Simulation summary

Q: What does r2SCAN give for the (110) surface of Bi4Pt4O13 in F-43m?
A: The work function is 4.85 eV.

Q: What does r2SCAN give for monoclinic Tc4MoSi3 (010) in C2/m?
A: The work function is 4.57 eV.